Calculated properties

| compound | system | functional | remark | activation barrier from the adsorbed reactant [eV] | reverse activation barrier from the separately adsorbed products [eV] |
|---|---|---|---|---|---|
| SiF2* → SiF* + F* on Si-terminated C54-TiSi2(111) (17.6 preadsorbed Si/nm²) | in-plane cell area 1.36 nm² | RPBE//rev-vdW-DF2 | the surface itself rearranges; the layer rearranges into a lower form than its reference; the layer has a lower arrangement that the search missed; the barrier may be far too high, as the path may not begin at the reactant's lowest pose; the search may have missed a lower arrangement of the layer | 1.76 | 1.35 |